DFT results

D022 VPd3 [I4/mmm], -2% biaxial strain in the (001) plane
functional: r2SCAN meta-GGA
lattice constant a: 3.778 Å
c: 7.962 Å
volumetric mass density: 10.82 g/cm^3
mean nearest-neighbour (NN) spacing: 2.672 Å
shortest V nearest-neighbour distance: 2.672 Å
largest V–ligand distance in the first coordination shell: 2.744 Å
expt.: unstrained VPd3 (D022, I4/mmm): a = 3.847, c = 7.753 Å